Computed values

When the Au–O complex (Au(Si)–O(i)) in diamond cubic silicon (charge -1, Cs symmetry, local vibrational mode: the 2nd highest of 2, mostly of atoms other than the defect's O) is calculated with RPBE at r2SCAN's lattice, the harmonic frequency calculated in the 64-atom host supercell with one k-point is 577 cm^-1.
When the band of the bend of OH bonded to Si (one mode per cell) at the reacting site after the step O-H* + SiMe3Cl → O-SiMe2Cl* + CH4 on amorphous SiO2 surface carrying 4.1 × 10¹⁴ OH/cm² (computational cell 1.5 nm² in area) is calculated with r2SCAN+rVV10 (remark: such values missed their lab check in r2SCAN+rVV10; one small patch, and a learned potential made the glass; the product may have lower forms), the harm. freq. is 996 cm^-1 and the vibrational wavenumber in the harmonic approximation with hydrogen exchanged for deuterium is 780 cm^-1.